Simulation summary

Crystal; Symmetry; System; Functional; Remark; Result; lab value
Au₂In (101); I4/mcm, tetragonal; film 9.1 angstroms in thickness; r2SCAN; -; surface energy per unit area 0.76 J/m^2; -
BiTe₂; C2/m, monoclinic; nanosheet, 3 layers thick; PBEsol+D3(BJ); doubtful; electron effective mass m* 0.17 mₑ; -
In₇P₄As₂Sb; Cm, monoclinic; N on the P site (site 3 of 4), sublattice concentration 1/12; WC; -; theoretical energy gap between occupied and unoccupied states 0.000 eV; -
Au₆Si; P4/mmm, tetragonal; -; TM; -; N(E) within ~0.4 eV of E_F 0.321 states/eV per atom; -
Si2CN4; Aea2; Ru substituting for Si, 1 in 8; HSE06; -; "theoretical largest E_g near the Fermi energy 1.975 eV; theoretical energy gap between occupied and unoccupied states 1.975 eV"; -
Ga₄Al₂PSb₅; R3, rhombohedral; -; r2SCAN; -; formation enthalpy -0.24 eV per atom; -
Ca₄IrO₆; R3̄c, rhombohedral; S on the O site, sublattice concentration 1/24; LDA; -; "total spin moment m_s of the cell 3.945 μB; largest local magnetic moment (spin contribution) 0.566 μB"; -
calcium nickel nitride; P4₂/mmc, tetragonal; -; HSE06; -; N(E) within ~0.4 eV of E_F 0.366 states/eV per atom; -
K2Ir2Te3Se; Cm; -; PBEsol; -; theoretical electronic band gap 0.77 eV; -
Sc₄TiN₄; I4/m, tetragonal; Zr on the Sc site, sublattice concentration 1/16; r2SCAN; -; "cell length a 7.020 Å; c-axis lattice parameter 4.508 Å; mean dopant–neighbour distance over the 5 closest atoms 2.246 Å; relative change in volume per atom 0.343 %"; -
Ta4VC5; I4/mmm; -; PBEsol; -; N(E) within ~0.4 eV of E_F 0.407 states/eV per atom; -
CuPb2; Fm-3m; -; r2SCAN; -; "cell length a 6.703 Å; crystal density 10.54 g cm⁻³; avg. NN distance r_NN 2.902 Å; mean nearest-neighbour (NN) distance of lead for a coordination number of 4 2.902 Å"; -
A15 Nb3Si; Pm-3n; V substituting for Nb, 1 in 24; HSE06; -; N(E) within ~0.4 eV of E_F 0.871 states/eV per atom; -
BaMgAu2Zn; C2; -; SevenNet-l3i5 (machine-learned potential); -; volume 25.2 Å³/atom; -
Zr₁₂O₃N; P312, trigonal; -; r2SCAN; -; volume 18.1 Å³/atom; -
thortveitite-type Sc2Ge2O7; C2/m; In substituting for Ge, 1 in 6; r2SCAN; -; substitution energy 3.63 eV; -
CsClF₆; R3̄, rhombohedral; -; r2SCAN-L; doubtful: it includes the strain energy of another functional's geometry; formation enthalpy -1.25 eV per atom; -
Nb₃B₄; C2/m, monoclinic; -; r2SCAN-L; -; N(E) within ~0.4 eV of E_F 0.306 states/eV per atom; -
MnNiSn (101̄0); P6₃/mmc, hexagonal; film 11.2 angstroms in thickness; HSE06; -; net magnetic moment μ 1.50 μB/atom; -
BeCdHgTe₃ (010); Cm, monoclinic; film 6.5 angstroms in thickness; HISS+SOC; -; IP 5.75 eV; -
Hf₂InTe₄; P2/m, monoclinic; Ta on the Hf site (site 1 of 2), sublattice concentration 1/8; r2SCAN; -; substitution energy 1.99 eV; -
trimanganese silicide; Pmmn, orthorhombic; -; PBEsol; "doubtful; without LO-TO splitting"; highest-frequency Γ mode without LO–TO splitting 403 cm⁻¹; -
Fe₄Co₃ (0001); R3̄m, rhombohedral; film 17.0 angstroms in thickness; r2SCAN; -; surface energy per unit area 2.62 J/m^2; -
manganese(II) fluoride; Pbcn, orthorhombic; -; LDA; -; largest local magnetic moment (spin contribution) 4.816 μB; MnF2 (rutile, P42/mnm): ordered moment = 5 μB (for Mn)